| formula | space group | case | functional | remark | result |
|---|---|---|---|---|---|
| V3B2 | P4/mbm, tetragonal | (001) biaxial strain, ε = -1.6% | vdW-DF-cx | - | 589 nm reflectivity 53.95 %; refractive index n (λ = 589 nm) 3.768; absorption index k at 589 nm 3.162; refractive index n (λ = 193 nm) 1.526; absorption index k at 193 nm 2.729 |
| Pt4Co3Mo | I4/mmm, tetragonal | - | r2SCAN-L | - | 589 nm reflectivity 72.43 %; refractive index n (λ = 589 nm) 3.669; absorption index k at 589 nm 5.606; refractive index n (λ = 193 nm) 1.159; absorption index k at 193 nm 1.874 |
| Ni6Pt2LaCaB2 | P6/mmm, hexagonal | (0001) biaxial strain, ε = -2% | PBEsol | - | 589 nm reflectivity 55.70 %; refractive index n (λ = 589 nm) 3.381; absorption index k at 589 nm 3.367; refractive index n (λ = 193 nm) 1.389; absorption index k at 193 nm 1.808 |
| Zr2S3 | C2/m | -2.25% uniaxial strain along [100] | r²SCAN | - | 589 nm reflectivity 32.75 %; refractive index n (λ = 589 nm) 1.417; absorption index k at 589 nm 1.609; refractive index n (λ = 193 nm) 2.279; absorption index k at 193 nm 1.705 |
| In12Mn | Im-3, cubic | at 3 gigapascals | PBEsol | - | 589 nm reflectivity 82.37 %; refractive index n (λ = 589 nm) 2.070; absorption index k at 589 nm 6.127; refractive index n (λ = 193 nm) 0.204; absorption index k at 193 nm 1.973 |
| Mo4WSi3 | I4/mcm, tetragonal | [100]–[001] shear strain: +0.75% | r²SCAN | - | 589 nm reflectivity 50.96 %; refractive index n (λ = 589 nm) 3.546; absorption index k at 589 nm 2.873; refractive index n (λ = 193 nm) 2.171; absorption index k at 193 nm 2.118 |
| Nb4O5 | P4_2/nmc, tetragonal | (100) biaxial strain, ε = +2.4% | PBEsol | - | 589 nm reflectivity 45.83 %; refractive index n (λ = 589 nm) 4.323; absorption index k at 589 nm 1.893; refractive index n (λ = 193 nm) 2.000; absorption index k at 193 nm 1.274 |
| Zr2MoSi2 | P4/mbm | +5.4% shear strain between [110] and [001] | r²SCAN | - | 589 nm reflectivity 53.13 %; refractive index n (λ = 589 nm) 3.708; absorption index k at 589 nm 3.079; refractive index n (λ = 193 nm) 2.321; absorption index k at 193 nm 2.145 |
| LaCuO3 | R-3c | +2% uniaxial strain along [11-20], other dimensions held | r²SCAN | - | 589 nm reflectivity 42.69 %; refractive index n (λ = 589 nm) 1.289; absorption index k at 589 nm 1.938; refractive index n (λ = 193 nm) 1.905; absorption index k at 193 nm 0.906 |
| SnIn3 | P6_3/mmc, hexagonal | - | r²SCAN | - | 589 nm reflectivity 90.83 %; refractive index n (λ = 589 nm) 1.035; absorption index k at 589 nm 6.403; refractive index n (λ = 193 nm) 0.159; absorption index k at 193 nm 1.878 |
| SrCaRu2O6 | P4/mmm | - | PBEsol | doubtful | 589 nm reflectivity 11.79 %; refractive index n (λ = 589 nm) 1.987; absorption index k at 589 nm 0.298; refractive index n (λ = 193 nm) 1.917 |
| NbTaZr | P3m1, trigonal | - | r²SCAN | - | 589 nm reflectivity 56.34 %; absorption index k at 589 nm 3.062; refractive index n (λ = 193 nm) 1.041; absorption index k at 193 nm 2.764 |
| Ti4AlC2N3 | R3m | - | r²SCAN | - | 589 nm reflectivity 23.84 %; refractive index n (λ = 589 nm) 2.387; absorption index k at 589 nm 1.032; refractive index n (λ = 193 nm) 2.118; absorption index k at 193 nm 1.958 |
| D022 vanadium trialuminide | I4/mmm, tetragonal | [100]–[001] shear strain: +3.6% | WC | - | 589 nm reflectivity 55.16 %; refractive index n (λ = 589 nm) 5.194; absorption index k at 589 nm 2.824; refractive index n (λ = 193 nm) 0.858; absorption index k at 193 nm 3.140 |
| Ga3NbZr4 | I4/mmm, tetragonal | - | SG4 | - | 589 nm reflectivity 61.62 %; refractive index n (λ = 589 nm) 4.308; absorption index k at 589 nm 4.089; refractive index n (λ = 193 nm) 1.195; absorption index k at 193 nm 2.267 |
| SnAg | Cmmm, orthorhombic | - | r²SCAN | - | 589 nm reflectivity 78.45 %; refractive index n (λ = 589 nm) 1.428; refractive index n (λ = 193 nm) 0.658; absorption index k at 193 nm 1.668 |